Compound  Space group  System  Theory  Remark  Result
Ru2Al3  I4/mmm  O migration by the interstitial mechanism, in the slowest direction, along [001]  r2SCAN + harmonic transition-state theory  not checked against measurements  log₁₀ D (D in m²/s) at 100 °C -39.3; log₁₀ D (D in m²/s) at 400 °C -24.5; log₁₀ D (D in m²/s) at 800 °C -17.6; activation energy for diffusion from the Arrhenius slope at 400 °C 2.46 eV; base-10 logarithm of the Arrhenius prefactor for diffusion in m²/s at 400 °C -6.0
IrCl3 on the (111) surface of iridium  -  -  optB88-vdW//rev-vdW-DF2  the same calculation in rev-vdW-DF2 missed its lab check  adsorption energy, with more negative values meaning stronger binding -4.57 eV; formation energy relative to Ir(s), HCl(g) and H2(g) -1.52 eV
aqueous cleavage of the B-O bond of [B(OH)3-OSiH3]⁻ (a cluster model of borosilicate glass) by HF with H3O⁺  -  3 further explicit waters, etchant at 1 mol/L, its parts already together, dissociative path  PBE0-D3(BJ)/SMD//B3LYP-D4  this method missed its lab check  ΔG_RC relative to isolated reactants (T = 25 °C) -37.3 kJ/mol; Gibbs energy of the first transition state relative to the separated reactants (B-O breaks, 25 °C) -12.5 kJ/mol; free-energy change at 25 °C from the separated reactants to the intermediate with the bond broken and the site left vacant -53.5 kJ/mol; G_rel of the second TS (H transfer and B–F bond formation, 25 °C, zero at the isolated reactants) -16.4 kJ/mol; ΔG(separated reactants → product complex) at 25 °C -48.0 kJ/mol
Ta- and N-doped o-Hf0.5Zr0.5O2 (Pca2₁), Ta on 3.12% of cation sites and N on 1.56% of anion sites  -  0 GPa, Zr16Hf15TaO63N quasirandom supercell, single configuration  r2SCAN+rVV10  not checked against measurements  direction-averaged optical permittivity 4.99
gas-phase ion-pair formation e⁻ + Ta(NEt)Br3 → Ta(NEt)Br2⁺ + Br⁻ + e⁻  -  -  r2SCAN-D4//ωB97X-D3(BJ)  not checked against measurements  thermodynamic threshold (T = 0 K) 8.56 eV
pristine Mo(110)  -  reaction [CHO2]* + MoCl5 → Cl* + [CHO2]MoCl4* at a full inhibitor layer of HCOOH (bound by HCOOH → CHO2* + ½ H2; 7.2 per nm²), lateral cell area: 1.54 nm²  r2SCAN+rVV10  not checked against measurements; from a constrained structure, not a true saddle; the adsorbed precursor is ionized, so this holds only at about one per cell; the constraint may raise the top  transition-state energy relative to the adsorbed state 0.94 eV
F-terminated α-cristobalite SiO2(101) (4.9 F nm⁻²)  -  etch step (*O)2SiF2 + CH3F(g) → (*O)SiF3 + *OCH3 (CH3F breaking the Si-O back bond; once the site has reacted with 1 HF), periodic slab with a lateral area of 1.63 nm²  RPBE//r2SCAN+rVV10  not checked against measurements  adsorption energy ΔE_ads of the unreacted species (more negative = more strongly bound) 0.08 eV; relative energy of the product (separated reactants = 0) 0.36 eV; ΔE_r for the best of the sites examined (separated reactants to product) 0.18 eV
amorphous In-Ga-Zn-O (In:Ga:Zn = 1:3:2)  -  In atom (bonded to 6 O; 2.79 Å from the defect) at interstitial H (charge +1; as a hydroxyl; nearest metals Zn at 2.4 Å, In at 2.5 Å, In at 2.8 Å, Ga at 2.9 Å and Zn at 2.9 Å)  r2SCAN  such values missed their lab check, which had only other elements; a learned potential made the glass  ¹¹⁵In quadrupole coupling C_Q (eQV_zz/h) -87 MHz; asymmetry parameter of the nuclear quadrupole interaction 0.81
polar orthorhombic (Pca21) HfO2 with Sr on 3.12% of the cation sites and compensating vacancies on 1.56% of the O sites  -  film orientation (111), +3% biaxial strain, Hf31SrO63 simulation cell, one quasi-random structure  PBEsol  not checked against measurements  unit-cell edge length a 5.309 Å; b-axis length 5.087 Å; cell parameter c 5.112 Å
one C atom on free-standing monolayer h-BN with a single N vacancy  -  the relaxed defect's two sides differ, and one is called the upper, where it lands from below  r2SCAN+rVV10  -  height above the sheet's mid-plane -0.05 Å; Bader charge on C -2.13 e; magnetic moment in the PAW sphere of C 0.31 μB; shortest distance between the guest C and the B atoms of the sheet 1.50 Å; maximum atomic displacement in the sheet 0.30 Å; net spin magnetic moment μ_s 1 μ_B
polar orthorhombic (Pca21) Hf0.5Zr0.5O2 with Co on 3.12% of the cation sites and compensating vacancies on 1.56% of the O sites  -  stress-free, one quasi-random Zr16Hf15CoO63 cell, lowest unconstrained path found for polarization reversal in 32 formula units  r2SCAN+rVV10  -  volume per cation at the transition state 33.42 Å³; calculated energy band gap (at the transition state) 2.3 eV
first transition state in the aqueous cleavage of the Si-C bond of Si(OH)3-CH3 (a cluster model of a low-k organosilicate) by water (helped by NH3)  -  3 further explicit waters, etchant at 1 mol/L, associative path; at this point: Si-O forms and H transfer  B3LYP-D4/C-PCM  -  length of the Si–C bond to the leaving group 1.880 Å; imaginary frequency magnitude 835 cm-1; incipient Si–O bond length 1.894 Å; angle between the forming bond and the leaving-group bond 92 degrees
alpha-Al2O3  R-3c  Si at an interstitial site  r2SCAN  the spin is unsure; a lower state may be missing  unpaired electron count at charge +4 0.0; unpaired electron count at charge +3 1; unpaired electron count at charge +2 0.0; unpaired electron count at charge 0 0.0; unpaired electron count at charge -2 0.0; unpaired electron count at charge -4 0.0
the gas-phase dissociative electron attachment e⁻ + GeMe3(dmae) → GeMe2(dmae)⁻ + CH3  -  dmae: 2-dimethylaminoethoxo  r2SCAN-D4//ωB97X-D3(BJ)  not checked against measurements  thermodynamic threshold (T = 0 K) 1.59 eV
gaseous WCl4  -  -  PBE0-D3(BJ)  -  molecular dipole moment 0.01 D; energy of the highest occupied molecular orbital -6.56 eV; calculated ΔE_HOMO-LUMO 3.63 eV; zero-point vibrational energy (ZPVE) 12.4 kJ/mol; S°_298 379 J/(mol K); ω of the strongest IR band (harmonic) 413 cm-1
*CH3CH2CH2CH2 → *CH3CH2CHCH2 + *H over Ru(0001)  -  -  harmonic transition-state theory on r2SCAN+rVV10//rev-vdW-DF2  the same calculation in rev-vdW-DF2 missed its lab check on barriers  200 °C forward rate constant, log10(k/s⁻¹) 13.0; 300 °C forward rate constant, log10(k/s⁻¹) 13.1; 400 °C forward rate constant, log10(k/s⁻¹) 13.0; log10(k_rev/s⁻¹) at 300 °C, per site at unit coverages 6.8